Simulation summary

Calculations on the copper silicide Cu3Si (No. 194) with r²SCAN yield an atomic volume of 11.6 Å³ per atom.
Calculations on Ca3InO (Pm-3m) with r²SCAN yield an incompressibility of 54 GPa.
Calculations on the (211) facet of A15 Mo3Ge (No. 223) with r²SCAN yield a work function Φ of 4.24 eV.
Calculations on Nb2Te4O13 (No. 2) with MPB, on r2SCAN with the gap of HSE06 yield a short-wavelength limit of anomalous group-velocity dispersion in a waveguide of 665 nm.
Calculations on the zirconium telluride Zr5Te4 (No. 87) with r²SCAN yield an E_f of -0.96 eV/atom.
Calculations on the nickel palladium silicide NiPd3Si4 (No. 11) with r²SCAN yield a computed band-gap energy of 0.00 eV.
Calculations on Sr6CaHf(BO3)6 (No. 148) with r2SCANh yield a computed band-gap energy of 6.22 eV.
Calculations on the barium magnesium oxide BaMg2O3 (No. 71) with AMSET without the carriers' screening of phonons (r2SCAN's bands fitted to HSE06's, with spin-orbit coupling) yield a relative contribution of polar optical phonons to electron scattering in the pure crystal at 900 K of 100 %, an AMSET peak σS² along the most favourable axis divided by σS² along the least favourable axis at equal n-type doping and 900 K of 142.5, an AMSET-calculated best-axis power factor (PF) at 900 K, maximized over electron concentration of 5.6 μW/(cm K²), an electrical conductivity at an electron concentration of 10¹⁹ cm⁻³ and 900 K (AMSET) of 6 S/cm and an electron drift mobility μ computed using AMSET at a carrier density of 10¹⁹ cm⁻³ and 900 K of 4 cm2/V·s.
With r2SCANh, we obtain for the strontium magnesium tin nitride SrMg3SnN4 (No. 8) a computed band-gap energy of 2.08 eV.
With r2SCANh, we obtain for the cadmium zinc sulfide CdZn2S3 (No. 36) a static relative permittivity of 8.5.
Calculations on the (101) facet of zinc gallium sulfide ZnGa2S4 (No. 111) with r²SCAN yield an ionization potential (IP) of 6.46 eV.
Calculations on the titanium gallium carbide Ti4GaC2 (No. 194) with r2SCAN+rVV10 yield a mass density of 5.08 g/cm^3, an E_hull (compound itself excluded from the hull) of 46 meV/atom, an E_coh per atom of 6.26 eV/atom and an electronic density of states at the Fermi level N(EF) of 0.36 per eV per atom.
Calculations on the strontium tantalum oxide Sr2Ta5O9 (No. 123) with r²SCAN yield an atomic volume of 12.9 Å³ per atom.
With r²SCAN, we obtain for Sc2BC2 (No. 139) a mass density of 3.49 g/cm^3, an E_hull (compound itself excluded from the hull) of -20 meV/atom and an electronic density of states at the Fermi level N(EF) of 0.34 per eV per atom.
With r²SCAN, we obtain for the gadolinium telluride GdTe3 (No. 63) an incompressibility of 35 GPa.
Calculations on the silver oxide Ag2O3 (No. 43) with r²SCAN yield an ε∞ of 11.36, a min ω_opt(Γ) of 108 cm⁻¹ and a highest phonon frequency at Γ with the non-analytical term correction of 614 cm⁻¹.
Calculations on In2Se2S (No. 169) with HSE06 yield an atomic volume of 28.8 Å³ per atom.
Calculations on RbScO2 (R-3m) with an optimally tuned hybrid (PBE-based, with a spin-orbit correction) yield a computed band gap indirectness (E_dir − Eg) from the optimally tuned hybrid of 0.43 eV.
Calculations on Sc3CBi (No. 221) with r2SCAN, Reuss's bound at 300 K yield a bulk modulus (Reuss bound) at 300 K calculated with r²SCAN of 95.1 GPa.
Calculations on the (20-1) surface of Ag2HgGeTe3S (Cm) with r2SCAN+rVV10 yield a surface energy σ of 0.41 J/m2.
With r2SCAN+D4, we obtain for HfTi4Se10 (P-3m1) a magnetization M of 0.00 μB/atom.
With TASK, we obtain for the magnesium indium tantalum oxide Mg2InTaO6 (No. 146) a computed TASK band gap indirectness (E_dir − Eg) of 0.09 eV.
Calculations on the sodium cadmium indium telluride NaCd2InTe4 (No. 82) with HSE06 yield a computed band-gap energy of 1.59 eV.
With r²SCAN, we obtain for the (010) facet of ZnSiAsP (No. 9) a surface energy σ of 0.86 J/m2.